Simulation summary

Al(CH$_3$)$_2$Cl on the Al-terminated RuAl(100) surface bearing 2.5 acetylacetonate ligands per nm², 1.61 nm² cell, acac: acetylacetonate by rev-vdW-DF2 => nearest surface Al distance from adsorbate Cl 2.50 Å, d(Al–C) in the adsorbate 1.97 Å, d(Al–Cl) in the adsorbate 2.33 Å